Q: What does r2SCAN give for PtCu2 in I41/amd, tetragonal?
A: The theoretical band gap is 0.00 eV.

Task: estimate the TASK result for Ga substituting for Si in SiO2 in R-3 (8.33% Ga).
Answer: net magnetic moment of the simulation cell (spin only) 1 μB and highest spin moment of any atom 0.429 μB

Task: estimate the r2SCAN result for hafnium at the titanium position in Zr2TiGeO8 in C222, orthorhombic (on 1 of 4 sublattice sites).
Answer: a 5.480 Å, b lattice parameter 10.21 Å, c lattice constant 5.483 Å, average of the 6 shortest interatomic distances from the doping site 2.067 Å and volumetric strain based on volume per atom 1.299 %

Task: estimate the PBEsol+DMFT result for BaPdNiO4 in Imma.
Answer: maximum PM-phase persistent d-shell moment 1.870 μB and largest unscreened (instantaneous) d-shell local moment 1.911 μB

Task: estimate the SevenNet-0 (machine-learned potential) result for a neutral vacant silver site (next to 2 Ag and 10 Au) in Au13Ag3 in Amm2, orthorhombic (32-atom simulation cell, Au-rich chemical potentials).
Answer: E_form 0.33 eV

Task: estimate the HSE06 result for TiMoCu(100) in P4/nmm, tetragonal (4.7 Å thick layer).
Answer: theoretical band gap 0.00 eV

Q: What does optPBE-vdW give for aluminum at the nickel position in Sr2NiCuSb2 in P-6m2, hexagonal (on 1 of 4 sublattice sites) (remark: doubtful: it includes the strain energy of another functional's geometry)?
A: The ΔE_sub is 0.04 eV.

Q: What does HSE12 give for a sheet of CdI2-type CaI2 in P-3m1 (1 layer)?
A: The ionization energy is 7.65 eV.